adsorbed oxygen on a single-layer Co skin on Ni(111) (slab strained by +1.5%) | the mean of r2SCAN and BEEF-vdW | O adsorption energy at 1/4 ML: -2.73 eV | energy of swapping the top two layers under oxygen: 0.057 eV/atom
adsorbed oxygen on a single-layer Pd skin on Rh(111) (slab strained by +1%) | the mean of r2SCAN and BEEF-vdW | O adsorption energy at 1/4 ML: -1.02 eV | O adsorption energy from 1/4 to 1/2 ML: -0.36 eV | O adsorption energy from 1/2 to 1 ML: 0.9 eV | energy of swapping the top two layers under oxygen: -0.14 eV/atom
oxygen adlayer on a Pd(111) slab strained by -3% | r2SCAN (our DFT code, free layers: 2, k points: 12, layers: 4) | O adsorption energy at 1/4 ML: -1.33 eV | O adsorption energy from 1/4 to 1/2 ML: -0.45 eV
oxygen on a monolayer of Re on Tc(0001) at +6.5% strain | the mean of r2SCAN and BEEF-vdW | O adsorption energy at 1/4 ML: -3.93 eV | energy of swapping the top two layers under oxygen: -0.22 eV/atom
adsorbed oxygen on a single-layer Pd skin on Tc(0001) (slab strained by +1%) | the mean of r2SCAN and BEEF-vdW | O adsorption energy at 1/4 ML: -0.87 eV | energy of swapping the top two layers under oxygen: -0.60 eV/atom
O on Ru/Rh/Ru(0001) (ε = -1%) | r2SCAN (VASP, free layers: 2, k points: 16, layers: 6) | O adsorption energy at 1/4 ML: -3.03 eV | upright O vibration at 1/4 ML: 498 cm⁻¹
O on Hf–Zr–Hf(0001) | the mean of r2SCAN and BEEF-vdW | O adsorption energy at 1/4 ML: -6.32 eV | upright O vibration at 1/4 ML: 426 cm⁻¹ | energy of swapping the top two layers under oxygen: 0.053 eV/atom
oxygen on a monolayer of Pd on Ir(111) | the mean of r2SCAN and BEEF-vdW | O adsorption energy at 1/4 ML: -1.03 eV | O adsorption energy from 1/4 to 1/2 ML: -0.34 eV | O adsorption energy from 1/2 to 1 ML: 0.89 eV | energy of swapping the top two layers under oxygen: 0.035 eV/atom
adsorbed oxygen on a single-layer Sc skin on Zr(0001) | the mean of r2SCAN and BEEF-vdW | O adsorption energy at 1/4 ML: -6.16 eV | energy of swapping the top two layers under oxygen: 0.48 eV/atom
O on Cr–V–Cr(110) | the mean of r2SCAN and BEEF-vdW (remark: a layer is far from its own lattice) | O adsorption energy at 1/4 ML: -4.65 eV | O adsorption energy from 1/4 to 1/2 ML: -3.78 eV | energy of swapping the top two layers under oxygen: -0.23 eV/atom
oxygen adlayer on an Ir(111) slab strained by -1.4% | RPA (VASP, free layers: 3, layers: 6) | O adsorption energy at 1/4 ML: -1.67 eV
oxygen adlayer on a Sc(0001) slab strained by +3% | RPA (GPAW, cutoff ev: 380) | O adsorption energy at 1/4 ML: -6.66 eV | O adsorption energy from 1/4 to 1/2 ML: -6.68 eV
oxygen adlayer on a Co(0001) slab strained by +2% | r2SCAN (VASP, free layers: 2, k points: 12, layers: 4) | O adsorption energy at 1/4 ML: -2.84 eV | O adsorption energy from 1/4 to 1/2 ML: -2.01 eV | O adsorption energy from 1/2 to 1 ML: -1.17 eV
O on Cu/Ir/Cu(111) (ε = +3.5%) | the mean of r2SCAN and BEEF-vdW | O adsorption energy at 1/4 ML: -2.01 eV | O adsorption energy from 1/4 to 1/2 ML: -0.51 eV | energy of swapping the top two layers under oxygen: 0.058 eV/atom
adsorbed oxygen on a single-layer Rh skin on Ir(111) (slab strained by +0.7%) | the mean of r2SCAN and BEEF-vdW | O adsorption energy at 1/4 ML: -1.99 eV | energy of swapping the top two layers under oxygen: 0.18 eV/atom
oxygen adlayer on a Ru(0001) slab strained by -3.5% | the mean of r2SCAN and BEEF-vdW | O adsorption energy at 1/4 ML: -2.63 eV | upright O vibration at 1/4 ML: 515 cm⁻¹ | energy of swapping the top two layers under oxygen: 0.00 eV/atom
oxygen adlayer on a Pt(111) slab strained by +5% | HSE06 (our DFT code) | O adsorption energy at 1/4 ML: -1.59 eV | change in work function at 1/4 ML: 0.28 eV
oxygen on a monolayer of Tc on Pt(111) | the mean of r2SCAN and BEEF-vdW | O adsorption energy at 1/4 ML: -3.84 eV | O adsorption energy from 1/4 to 1/2 ML: -3.41 eV | O adsorption energy from 1/2 to 1 ML: -3.03 eV | change in work function at 1/4 ML: -0.13 eV | upright O vibration at 1/4 ML: 466 cm⁻¹ | energy of swapping the top two layers under oxygen: 0.64 eV/atom
O on Ni/Cu/Ni(111) (ε = -4.5%) | the mean of r2SCAN and BEEF-vdW (remark: a layer is far from its own lattice) | O adsorption energy at 1/4 ML: -2.21 eV | O adsorption energy from 1/4 to 1/2 ML: -0.8 eV
oxygen adsorbed on a single atomic layer of palladium over rhodium on ruthenium (0001) | the mean of r2SCAN and BEEF-vdW | O adsorption energy at 1/4 ML: -0.81 eV | change in work function at 1/4 ML: 0.79 eV | energy of swapping the top two layers under oxygen: -0.087 eV/atom
oxygen adlayer on a Ti(0001) slab strained by +1% | BEEF-vdW (VASP, free layers: 2, k points: 12, layers: 4) | O adsorption energy at 1/4 ML: -5.83 eV | change in work function at 1/4 ML: -0.10 eV
adsorbed oxygen on a single-layer Zn skin on Os(0001) | BEEF-vdW (VASP, cutoff ev: 600, free layers: 3, k points: 12, layers: 6, spin orbit: False) | O adsorption energy at 1/4 ML: -1.82 eV | upright O vibration at 1/4 ML: 402 cm⁻¹
oxygen adlayer on a Rh(111) slab strained by +3% | r2SCAN (VASP, four layers) | O adsorption energy at 1/4 ML: -2.25 eV | change in work function at 1/4 ML: 0.36 eV
adsorbed oxygen on a single-layer Mo skin on Pt(111) (slab strained by +3%) | PET-MAD (a learned potential) | O adsorption energy at 1/4 ML: -5.61 eV | O adsorption energy from 1/4 to 1/2 ML: -5.63 eV | O adsorption energy from 1/2 to 1 ML: -4.83 eV | upright O vibration at 1/4 ML: 485 cm⁻¹
O on Fe/Tc/Fe(110) (ε = +3%) | the mean of r2SCAN and BEEF-vdW | O adsorption energy at 1/4 ML: -3.46 eV | O adsorption energy from 1/4 to 1/2 ML: -2.33 eV | O adsorption energy from 1/2 to 1 ML: -1.50 eV | change in work function at 1/4 ML: 0.50 eV | upright O vibration at 1/4 ML: 465 cm⁻¹ | energy of swapping the top two layers under oxygen: -0.14 eV/atom
O adlayer on a monolayer Ru film atop Pt on Pd(111) under an imposed strain of +0.8% | BEEF-vdW (VASP, free layers: 3, k points: 12, layers: 6, spin orbit: False) | O adsorption energy at 1/4 ML: -3.01 eV
adsorbed oxygen on a single-layer Ti skin on Re(0001) (slab strained by +3%) | the mean of r2SCAN and BEEF-vdW | O adsorption energy at 1/4 ML: -6.52 eV | change in work function at 1/4 ML: 0.19 eV | energy of swapping the top two layers under oxygen: 1.0 eV/atom
oxygen adlayer on a Fe(110) slab strained by -1.3% | the mean of r2SCAN and BEEF-vdW | O adsorption energy at 1/4 ML: -3.38 eV | O adsorption energy from 1/4 to 1/2 ML: -2.15 eV | O adsorption energy from 1/2 to 1 ML: -1.25 eV | change in work function at 1/4 ML: 0.34 eV | upright O vibration at 1/4 ML: 450 cm⁻¹ | energy of swapping the top two layers under oxygen: 0.00 eV/atom
oxygen adsorbed on a single atomic layer of aluminum over ruthenium on palladium (111) | the mean of r2SCAN and BEEF-vdW | O adsorption energy at 1/4 ML: -4.65 eV | O adsorption energy from 1/4 to 1/2 ML: -4.57 eV | O adsorption energy from 1/2 to 1 ML: -5.07 eV | energy of swapping the top two layers under oxygen: 0.27 eV/atom
adsorbed oxygen on a single-layer Ru skin on Pd(111) (slab strained by -2%) | RPA (GPAW) | O adsorption energy at 1/4 ML: -2.78 eV
adsorbed oxygen on a single-layer W skin on Pd(111) | the mean of r2SCAN and BEEF-vdW | O adsorption energy at 1/4 ML: -3.96 eV | energy of swapping the top two layers under oxygen: 0.91 eV/atom